Calculated properties

LiFeAs2O7 in C2
functional: r2SCAN+U
net magnetic moment: 0.00 μB per atom